Computed values

Task: estimate the DFT (PBEsol) result for Si on the N site in H4NF in P63mc (site fraction 1/6).
Answer: total spin moment per cell 1 μ_B and highest spin moment of any atom 0.104 μ_B